interfacial Au in the Cu(111)/N-TiN(111) coincidence interface (N-terminated TiN) (substituting on the most compressed Cu site, one solute atom per 0.66 nm², matched at 4:3 surface cells, rotated by 30°, TiN strained by -2.4% and -2.4%) was studied in r²SCAN (remark: not checked against measurements; an idealized interface, with no sites tried inside the TiN), where its E_seg relative to a substitutional site in bulk Cu (negative if bound) equals 0.60 eV.
Ru at the Σ9 (111)/(-1-15)[1-10] asymmetric tilt grain boundary in fcc Cu (substituting on the most open Cu site, one solute atom per 1.00 nm²) was studied in r²SCAN (remark: this method missed its lab check), where its E_seg relative to a substitutional site in bulk Cu (negative if bound) equals -0.15 eV.
Within r²SCAN, Mg at the Cu(111)/β-Si3N4(0001) coincidence interface (substituting on the most open Cu site, one solute atom per 0.50 nm², matched at 9:1 surface cells, rotated by 0°, Si3N4 strained by -0.3% and -0.3%) (remark: not checked against measurements; an idealized interface, with no sites tried inside the Si3N4) is found to have an E_seg relative to a substitutional site in bulk Cu (negative if bound) of -0.39 eV.
Within r²SCAN, silver at the coincidence-lattice interface of copper (111) with the tantalum-terminated (0001) face of WC-type TaN (most stable interstitial site, one solute atom per 0.66 nm², matched at 4:3 surface cells, rotated by 30°, TaN strained by -0.6% and -0.6%) (remark: not checked against measurements; an idealized interface, with no sites tried inside the TaN) is found to have an E_seg relative to a substitutional site in bulk Cu (negative if bound) of 1.36 eV.
Within GGA-PBEsol, Pd at the coincidence interface of Cu(111) with Ta-terminated trigonal Ta2N(0001) (one solute atom per 0.72 nm², matched at 13:9 surface cells, rotated by 13.9°, Ta2N strained by -1.2% and -1.2%) (remark: not checked against measurements; an idealized interface, with no sites tried inside the Ta2N) is found to have a minimum segregation energy over all sites, relative to a substitutional site in bulk Cu (negative if bound) of -0.08 eV.
Within r²SCAN, Ni at the coincidence-lattice interface between Cu(111) and Si-terminated 3C-SiC(111) (substituting on the most compressed Cu site, one solute atom per 0.72 nm², matched at 13:9 surface cells, rotated by 13.9°, SiC strained by -1.4% and -1.4%) (remark: not checked against measurements; an idealized interface, with no sites tried inside the SiC) is found to have an E_seg relative to a substitutional site in bulk Cu (negative if bound) of -0.01 eV.
Within r²SCAN, Sn at the coincidence interface of Cu(111) with Al-terminated α-Al2O3(0001) (substituting for Cu 1.4 Å from the interface plane, one solute atom per 0.72 nm², matched at 13:4 surface cells, rotated by 13.9°, Al2O3 strained by -4.2% and -4.2%) (remark: not checked against measurements; an idealized interface, with no sites tried inside the Al2O3; the cell's two interfaces act on each other across the thin layer) is found to have an E_seg relative to a substitutional site in bulk Cu (negative if bound) of -0.55 eV.
interfacial Pd in the Cu(111)/bcc-Ta(110) coincidence-lattice supercell (one solute atom per 0.78 nm², matched at 14:10 surface cells, rotated by 10.2°, Ta strained by 3.1% and -2.7%) was studied in RPBE (remark: not checked against measurements; an idealized interface, with no sites tried inside the Ta), where its minimum segregation energy over all sites, relative to a substitutional site in bulk Cu (negative if bound) equals -0.42 eV.